Simulation summary

Task: estimate the r²SCAN result for CaMg2Cu2 (space group #12).
Answer: net magnetic moment μ 0.00 μB/atom

Task: estimate the r²SCAN result for CaIr3B2 (space group P6/mmm).
Answer: V/N 13.3 Å^3/atom